crystal & system & theory & remark & mixing energy relative to isostructural MoTe2 and MoSe2 sheets [meV per atom] \\
\hline
MoTeSe & free-standing 2D crystal & DFT-PBEsol & doubtful: it includes the strain energy of another functional's geometry & 11.85 \\